Simulation summary

the binding of Cl⁻ to [PdCl3(H2O)]⁻ in water to give [PdCl4]²⁻ and H2O was studied in ωB97M-V/SMD//B3LYP-D4 with 12 explicit outer waters plus a DLPNO-CCSD(T) correction found without them (remark: the same calculation in ωB97M-V/SMD missed its lab check; the method's mean absolute error on like measurements is 2.3 log units), where its base-10 logarithm of the binding constant K at 25 °C equals -2.9.